Calculated properties

Task: estimate the HSE06-D3(BJ) on r2SCAN+rVV10 geometries result for a bilayer of α-In2Se3-type Ga2S3 (fourfold side down) on α-In2Se3-type Ga2S3 (fourfold side up) in AcBbA AbBcA stacking (sites lettered from the bottom, anions in capitals) (remark: not checked against measurements; sensitive to the layer spacing, which this method didn't relax).
Answer: total energy with respect to the AcBbA BcCaB configuration 97.57 meV per unit cell